First-principles data

Within r²SCAN, the (10-10) surface of InBO3 (space group P6322) is found to have a surface energy γ of 1.25 J/m².
Within r²SCAN, the RbAg2NbS4(100) surface (space group No. 23) is found to have a surface energy γ of 0.14 J/m².
the Sm5NiBi2(110) surface (space group No. 55) (spin-unpolarized) was studied in r²SCAN, where its surface energy γ equals 0.92 J/m².
the ordered TiGa0.5Al0.5(101) surface (space group No. 123) was studied in r²SCAN, where its surface energy γ equals 2.00 J/m².
Within r2SCAN+rVV10, the Ag2SnTe2Se(201) surface (space group No. 36) (remark: perhaps lowered by a distortion) is found to have a surface energy γ of 0.37 J/m².
The (110) surface of Sn(PO4)F (space group C2/c) was studied in r²SCAN, where its surface energy γ equals 0.94 J/m².
the PtSbAs(201) surface (space group No. 198) was studied in r2SCAN+rVV10, where its surface energy γ equals 1.56 J/m².
Within r²SCAN, the Pd3Pb3Bi4(041) surface (space group No. 63) is found to have a surface energy γ of 0.46 J/m².
Within r²SCAN, the Dy4Mg7Ge6(31-4) surface (space group No. 12) is found to have a surface energy γ of 0.91 J/m².
Within r²SCAN, the (0001) surface of Sc3ZrC2NHF (space group R3m) is found to have a surface energy γ of 0.28 J/m².
Within r²SCAN, the ordered TaRu2Sn0.5Ge0.5(01-12) surface (space group No. 164) is found to have a surface energy γ of 1.73 J/m².
Within r²SCAN, the (10-10) surface of Mn2FeN3 (space group P-3m1) is found to have a surface energy γ of 1.07 J/m².
Within r²SCAN, the Pt4Ge(231) surface (space group No. 87) (remark: perhaps lowered by a distortion) is found to have a surface energy γ of 1.14 J/m².
Within r²SCAN, the CaPoO3(01-12) surface (space group No. 148) is found to have a surface energy γ of 0.49 J/m².
Within r²SCAN, the Pt4AlGe2Si(10-1) surface (space group No. 4) is found to have a surface energy γ of 1.24 J/m².
The (11-21) surface of WAlGe (space group P3212) was studied in r²SCAN, where its surface energy γ equals 1.89 J/m².
Within r2SCAN+rVV10, the KTaTe2(10-12) surface (space group No. 194) is found to have a surface energy γ of 0.43 J/m².
the NiIr3(10-10) surface (space group No. 194) was studied in r²SCAN, where its surface energy γ equals 2.34 J/m².
Within r2SCAN+rVV10, the NaY2Rh2O7(100) surface (space group No. 36) is found to have a surface energy γ of 1.41 J/m².
Within r²SCAN, the Mo3NiGe3Si(10-11) surface (space group No. 146) (spin-unpolarized) is found to have a surface energy γ of 1.62 J/m².
the Pt3In2P2(01-12) surface (space group No. 166) was studied in r2SCAN+rVV10, where its surface energy γ equals 1.18 J/m².
Within r2SCAN+rVV10, the (103) surface of ZrSnS3 (space group Pnma) is found to have a surface energy γ of 0.29 J/m².
The (010) surface of MnIn23As7TeSe24 (space group Cm) was studied in r2SCAN+rVV10 (remark: perhaps lowered by a distortion), where its surface energy γ equals 0.57 J/m².
Within r²SCAN, the Pm2Zr2O7(110) surface (space group No. 227) is found to have a surface energy γ of 1.41 J/m².
the ordered In0.5Al0.5As(201) surface (space group No. 115) was studied in r²SCAN (remark: may be polar), where its surface energy γ equals 0.75 J/m².
Within r²SCAN, the HgIn2S4(210) surface (space group No. 227) is found to have a surface energy γ of 0.49 J/m².
The (001) surface of LaI2Br (space group Cmcm) was studied in r2SCAN+rVV10, where its surface energy γ equals 0.16 J/m².
Within r²SCAN, the (100) surface of CaCdBe2F8 (space group I-4m2) is found to have a surface energy γ of 0.45 J/m².
the BeV2O4(12-1) surface (space group No. 14) was studied in r2SCAN+U (remark: may be polar), where its surface energy γ equals 1.79 J/m².
the Tl4TiO4(310) surface (space group No. 82) was studied in r2SCAN+rVV10, where its surface energy γ equals 0.29 J/m².
Within r²SCAN, the Cr2C(110) surface (space group No. 58) is found to have a surface energy γ of 2.35 J/m².
Within r2SCAN+U, the Cu3Ti2Nb2O12(100) surface (space group No. 201) (remark: may be polar) is found to have a surface energy γ of 1.24 J/m².